Computed values

Crystal  Symmetry  Case  Theory  Calculated band gap Eg [eV]
Mo2NbTe6  P-6m2  -  HSE06 hybrid DFT  0.00
InTlNa2Br4  Imma  -  DFT-LDA  2.39
AlNiF6  R-3  -  r2SCAN meta-GGA  0.67
Zn2Sb2O7  C2/m  +2.4% uniaxial strain along [001]  r2SCAN50  6.82
Cu4Ti3Co  P4mm  +3.6% shear strain between [110] and [001]  rSCAN  0.00
Ca2NiAu3Ga4  P-4m2  -  DFT (PBEsol)  0.00
AlNiCl6  C2/m  +1.5% biaxial strain in the (100) plane  HSEsol  0.96
ordered Sr0.5Ca0.5Y2O4  Amm2  +2.4% biaxial strain in the (001) plane  HSE06 hybrid DFT  4.75
In5Br4I  C2/m  -  DFT (PBEsol)  0.77
SrPtF6  Fm-3m  +4.5% biaxial strain in the (001) plane, other dimensions held  GLLB-SC  4.45
Ti8AgPdZn2  I4/mmm  -1% uniaxial strain along [001]  HSE06 hybrid DFT  0.00
ordered Cs1.5K0.5AgAs  Pm  -  rMGGAC  1.47